Simulation summary

| Compound | Space group | Case | Method | Remark | Result |
|---|---|---|---|---|---|
| amorphous In-Ga-Zn-O (In:Ga:Zn = 1:1:2) | - | In atom (bonded to 5 O at 2.09 to 2.21 Å), quenched sample no. 6, free of defects | HSE06 on r²SCAN geometries | such values missed their lab check, which had only other elements; a learned potential made the glass | C_Q (e²qQ/h) of ¹¹⁵In 228 MHz |
| m-HfO2(001) on a-SiO2 | - | O atom (bonded to 1 Si at 1.67 Å and 2 Hf at 2.10 to 2.11 Å; 2.3 Å from the defect's centre; 0.3 Å into the monoclinic HfO2 from the interface) at an O vacancy (charge +1; spin moment 1 μB; 2.6 Å into the monoclinic HfO2 from the interface) in a stack | PBEsol ΔSCF on HSE06 geometries | atoms' shifts narrowly missed their lab check; one small model of the interface; the mean of any spin-split line | O 1s BE shift vs. the same atom without the defect 0.62 eV |
| monoclinic HfO2(001) after amination, with 3.8 bridging NH2 and 3.8 bridging OH per nm² | - | etch step *Hf + *OH + HCl(g) + H2O(g) → *Hf-Cl + H2O(g) + H2O(g) (HCl turning OH into H2O, with H2O as the proton's relay), surface area of 1.06 nm² per cell | rev-vdW-DF2//r²SCAN+rVV10 | not checked against measurements; a barrierless path may exist; other bonds change too; the surface is metastable, as it has a lower form | backward barrier from the adsorbed product state 0.93 eV; overall barrier including desorption (largest rise from any state to a later one) 2.35 eV |
| F on O's site in amorphous In-Ga oxide (In:Ga = 1:1) | - | at an O site originally bonded to Ga at 1.98 Å, Ga at 2.04 Å, In at 2.16 Å, In at 2.54 Å | DD-PBE0 | a learned potential made the glass; not checked against measurements; one site in one model | (+1/−1) CTL below the CBM -0.43 eV |
| rutile TiO2 | P4_2/mnm | Al_Ti, charge -1, atom: Ti with 6 O at 1.92 to 2.06 Å, 3.5 Å from the defect | r²SCAN ΔSCF | such values missed their lab check, which had only other elements | ΔBE(Ti 2p) vs. defect-free bulk -0.02 eV; initial-state term of ΔE_B(Ti 2p) (defective minus perfect crystal) -0.05 eV; final-state contribution to the Ti 2p core-level shift relative to the perfect crystal 0.03 eV |
| F/Si(100) at a coverage of 10.2 nm⁻² (substrate initially bare with p(2×2) buckled dimers) | - | recoil ejection of F from the surface, PKA: outermost F with 1 F–Si bond to the surface, direction: outward normal, cell: 1.18 nm², temperature: 0 K | r²SCAN molecular dynamics | this method missed its lab check on differences between elements' cohesive energies; from the kinematics of one elastic head-on hit from behind, so not a sputtering threshold | He ion energy at which the maximum energy transfer equals the threshold recoil energy 11.7 eV; Ne ion energy at which the maximum energy transfer equals the threshold recoil energy 6.73 eV; Ar ion energy at which the maximum energy transfer equals the threshold recoil energy 7.70 eV; Kr ion energy at which the maximum energy transfer equals the threshold recoil energy 11.2 eV; Xe ion energy at which the maximum energy transfer equals the threshold recoil energy 15.2 eV; lowest primary electron energy able to impart the threshold recoil 55.2 keV |
| a-InGaZnO4 (cooling rate 3 K/ps) | - | O atom (bonded to 2 In, 1 Ga and 1 Zn; 3.63 Å from the defect) at an O vacancy (charge 0; the missing O was bonded to 1 In and 2 Ga; nearest metals Ga at 1.7 Å, In at 1.9 Å, Ga at 2.4 Å, In at 3.3 Å and Ga at 3.4 Å) | r²SCAN | not checked against measurements; a learned potential made the glass; with the core hole its sign may differ | ΔE_B(O 1s, initial state) with respect to the pristine-film O average 0.52 eV; initial-state chemical shift of the O 1s XPS binding energy from the same atom's defect-free value -0.17 eV |
| GaAs | F-43m | in shear on (111) along [11-2], other stresses relaxed | RPBE | - | true shear stress τ at γ = 42% 5.05 GPa |
| Cl⁺ fragment ion production via e⁻ + NiCl(OH) → Ni(OH) + Cl⁺ + 2e⁻ in the gas phase | - | - | B2GP-PLYP-D3(BJ)//ωB97X-D3(BJ) | not checked against measurements; spin-contaminated; an electronic state is unsure | thermochemical threshold at 0 K 17.40 eV |
| clean (110) surface of NiAl | - | surface Al atom (bonded to 6 Ni and 2 Al, and to O of the adsorbate; 0.2 Å above the adsorbate-free surface's top heavy atom) beside intact adsorbed hexafluoroacetylacetone (enol), coverage = 1.08/nm2 | r²SCAN ΔSCF on r²SCAN+rVV10 geometries | its lab check passed, but had no case like this; its calibration, in a metal, may not carry over | Al 2p3/2 core-level binding energy relative to E_F (calibrated against one experimental peak) 72.87 eV |
| gas-phase dissociation SnCl3(OMe) → SnCl2(OMe) + Cl | - | - | B2GP-PLYP-D3(BJ)//ωB97X-D3(BJ) | not checked against measurements | dissociation energy at 0 K 3.53 eV |
| amorphous In-Zn-O with In:Zn = 1:1 | - | O atom (bonded to 1 In and 3 Zn at 1.88 to 2.34 Å), quenched sample no. 2, free of defects | LAK on r²SCAN geometries | such values missed their lab check; a learned potential made the glass | C_Q(¹⁷O) -1.64 MHz |
| the gas-phase dissociative ionization e⁻ + ZrOI → ZrI + O⁺ + 2 e⁻ | - | - | CCSD(T)//ωB97X-D3(BJ) | not checked against measurements; a large triples correction; a ground state's spin is unsure | thermochemical threshold at 0 K 21.58 eV |
| amorphous In-Ga-Zn-O (In:Ga:Zn = 1:4:1) | - | Ga atom (bonded to 5 O; 2.39 Å from the defect) at an O vacancy holding two H (charge 0; as two H on metals; the missing O was bonded to 3 Ga; nearest metals Ga at 1.8 Å, Ga at 2.0 Å, Ga at 2.4 Å, Ga at 2.8 Å and Zn at 3.2 Å) | LAK on r²SCAN geometries | such values missed their lab check; a learned potential made the glass | ⁷¹Ga NMR quadrupolar coupling parameter C_Q 20.8 MHz |
| second transition state in the aqueous cleavage of the Si-Si bond of SiH(OSiH3)(SiH3)-SiH3 (a cluster model of silicon's native oxide) by HF | - | 3 further explicit waters, etchant at 1 mol/L, associative path; at this point: Si-Si breaks and 2 H transfers | B3LYP-D4/C-PCM | - | interatomic distance r(Si-Si) for the bond to the departing group 3.349 Å; magnitude of the unstable-mode frequency 528 cm-1 |
| otherwise H-covered 3C-SiC(001)-2×1 | - | band of the Si-C stretch of CH bonded to C and Si (mixed with the motion of the slab's own bonds; 2 modes per cell) at the reacting site after the step C2H2(g) → C2H2* (at the two atoms of one dimer (bare Si and bare Si)), 1.5 nm² cell | r²SCAN+rVV10 | the product may have lower forms; less sure, as it couples to atoms that were held | participation of the named motion in the band 61 % |
| NH3 on clean Au(111) | - | 0.86 intact molecules per nm² | r²SCAN+rVV10 | the real surface's reconstruction is left out | net Bader charge of the adsorbate 0.17 e; adsorbate-induced work function change -0.86 eV |
| overlayer of Al2O3 on (001)-oriented GaAs terminated by gallium atoms | - | As atom (bonded to 4 Ga at 2.46 to 2.54 Å; 1.7 Å into the GaAs from the interface) in a stack | r²SCAN ΔSCF on HSE06 geometries | atoms' shifts narrowly missed their lab check; one small model of the interface | E_B − ⟨E_B⟩ for As 3d (average taken inside the GaAs) 0.05 eV |
| surface-fluorinated α-Al2O3(0001), 10.2 F nm⁻² | - | reaction Al* + 3 F* + 3 HI(g) → Al vacancy + AlI3(g) + 3 HF(g) at a top Al atom (originally bonded to 3 F and 3 O), on a reconstructed surface, cell area 1.37 nm² | RPBE//r²SCAN+rVV10 | r2SCAN+rVV10 missed its lab check on which materials etch; the starting site has a lower form; the surface has many rebuilt forms, and lower ones may exist | overall energy of reaction per atom etched 3.67 eV |
| clean monoclinic WO3(001) substrate after HCOOH adsorption | - | 0.92 intact molecules per nm² | r²SCAN+rVV10 | - | net Bader charge of the adsorbate 0.05 e; E_vac(after adsorption) − E_vac(before adsorption) -0.56 eV |
| the gas-phase dissociation SiHFBrI → SiHFI + Br | - | - | B2GP-PLYP-D3(BJ)//ωB97X-D3(BJ) | not checked against measurements | dissociation energy at 0 K 3.94 eV |
| orthorhombic Ba3Pt4Al4 | Cmcm | at the r2SCAN equilibrium geometry, lattice constants ordered b < a < c | HSE06 | - | a-axis ρ₀λ figure of merit in the constant-mean-free-path approximation 27.7 ×10⁻¹⁶ Ω m²; b-axis ρ₀λ figure of merit in the constant-mean-free-path approximation 36.2 ×10⁻¹⁶ Ω m²; ρλ along the c axis at constant λ 24.8 ×10⁻¹⁶ Ω m²; ρ·λ (constant-MFP model, with ρ taken as 3/Tr σ) 28.8 ×10⁻¹⁶ Ω m² |
| fluorine substituting for oxygen in amorphous gallium zinc oxide with Ga:Zn = 5:1 | - | on a threefold O site with Ga (1.80, 1.83 Å) and Zn (2.03 Å) neighbors in the defect-free host, Fermi energy at the conduction band edge, with respect to ½F2 and ½O2 | DD-PBE0 | a learned potential made the glass; not checked against measurements; one site in one model | defect formation energy E^f[X^q] for q = +1 0.34 eV |
| wurtzite BeO | P6_3mc | Mo_Be | DD-RSH-CAM | less sure for a partly filled d or f shell; the carriers may be the host's own; a charge may not be stable; the host's gap may be too wide | (+4/+3) CTL above the VBM 1.32 eV; (+4/+3) CTL below the CBM 10.35 eV |